Formula, Symmetry, Case, Functional, Volume [Å³/atom]
Al4N3As, "Pmm2, #25", -, DFT (PBEsol), 12.6
Mg3Y6Cu2Ni, Cmmm, +0.5% biaxial strain in the (010) plane, PET-OMat-S (machine-learned potential), 24.0